Calculated properties

Formula  Space group  Method  Remark  Result
NaLiCrO4  I-4  evGW0@r2SCAN  -  calculated E_gap 7.0 eV
TaSn2PtS8  P2/m  SCAN+rVV10  doubtful: it includes the strain energy of another functional's geometry  E_form -0.6 eV per atom